Formula, Space group, System, Functional, Result
TaRh2, Cmcm, on the lattice of TaPt2, DFT (r2SCAN), density of states N(E) averaged over approximately EF ± 0.2 eV 0.905 states/eV per atom; isotropically averaged Drude plasma energy 3.773 eV; ρ0λ averaged over transport directions 12.54 10⁻¹⁶ Ω m²
HfV2S3Se3, P3m1, -, EV93, calculated E_gap 0.00 eV